First-principles data

Crystal; Theory; d_min(P–Cu), adsorbate P to surface Cu [Å]
atomic P adsorbed on Cu(111); rev-vdW-DF2; 2.22